Simulation summary

LuF3 [P-3m1], (11-20) surface, 3.9 Å film by DFT-HSE06 → conduction band minimum below the vacuum level 2.09 eV
quartz (SiO2) [#154], (0001) surface, thickness t = 5.4 Å by PW91 → conduction band minimum below the vacuum level 4.34 eV; vs measured: SiO2 (phase not stated): electron affinity = 0.9 eV
w-BN [#186], (11-20) surface, thickness t = 7.7 Å by SCAN → conduction band minimum below the vacuum level 2.42 eV; vs measured: BN (cubic, F-43m): electron affinity = -0.3 eV
MoSeTe [P63mc], sheet, 2 layers by DFT-r2SCAN (remark: doubtful) → conduction band minimum below the vacuum level 5.01 eV